Simulation summary

ferroelectric orthorhombic hafnium oxide(100), d_slab = 10.4 Å by revTPSS -> CBM depth below vacuum 2.8 eV [experimental value: HfO2 (phase not stated): electron affinity = 2.5 eV]
Bi4Sb2Te9 (space group C2/m), atomically thin sheet, 2-layer by PBEsol+D3(BJ) -> CBM depth below vacuum 4.2 eV